Calculated properties

* Ti-Pt-Pd compound TiPt2Pd (P4mm), lattice fixed to that of TiCo2Pd: EAM (force field) (remark: without LO-TO splitting) highest-frequency Γ mode without LO–TO splitting 321 cm-1
* lithium bismuth zirconium oxide LiBiZr2O6 (Pmm2): HSE06@PBE computed energy band gap 4.12 eV
* ordered CoNiSi0.5Ge1.5 (Pm), -2% [010] uniaxial strain: DFT (PBEsol) maximum distance from Ni to its first-shell neighbors 2.838 Å, mean lateral strain ε_lat 0.822 %
* WO3 (Pm-3m), -1.5% uniaxial strain along [111]: GW (G0W0 from PBE) computed energy band gap 0.88 eV; vs experiment: unstrained WO3 (P21/c): band gap = 2.7 eV
* tantalum tungsten carbide Ta5W2C7 (R-3m), at a pressure of 2.5 GPa: PET-OMAD-S (machine-learned potential) average volume per atom 10.7 Å³ per atom
* lutetium iron aluminum oxide LuFeAl2O6 (R32): DFT (PBE) (remark: not the ground state) hole effective mass (harmonic mean over directions) 0.772 m0, largest local magnetic moment (spin contribution) 3.948 μB
* SnCdSSe (R3m): DFT (PBEsol) average volume per atom 23.1 Å³ per atom
* NaGaSi2O6 (C2/c), +1.5% [100] uniaxial strain: DFT (PBE) maximum distance from Na to its first-shell neighbors 2.444 Å, mean lateral strain ε_lat -0.294 %